Simulation summary

At the HSE06 level, the (010) surface of orthorhombic Mg4La2NiAu [Amm2, no. 38] (11.0 Å film) shows a work function of 3.17 eV.